Calculated properties

[r2SCAN] amorphous gallium-zinc oxide (1:1 Ga:Zn), Ga atom (bonded to 5 O at 1.85 to 2.18 Å), defect-free, melt-quenched sample 5 (remark: such values missed their lab check; a learned potential made the glass): quadrupole coupling C_Q of ⁷¹Ga = -17.2 MHz, field-gradient asymmetry η = 0.46